crystal & space group & system & method & substitution energy [eV] \\
\hline
IrAg2CuAl4 & P3m1 & Au substituting for Ir, 1 in 4 & DFT-HSE06 & 1.09 \\